Computed values

When MgCu₂SiS₄ [Pmn2₁, #31] is calculated with r2SCAN meta-GGA, the Mg rms displacement ⟨u²⟩^(1/2) per Cartesian component at 0 K is 6.1 pm, the Mg rms displacement ⟨u²⟩^(1/2) per Cartesian component at room temperature is 11.1 pm, the Si rms displacement ⟨u²⟩^(1/2) per Cartesian component at 0 K is 4.8 pm, the Si rms displacement ⟨u²⟩^(1/2) per Cartesian component at room temperature is 8.3 pm, the S rms displacement ⟨u²⟩^(1/2) per Cartesian component at 0 K is 5.0 pm and the S rms displacement ⟨u²⟩^(1/2) per Cartesian component at room temperature is 9.2 pm.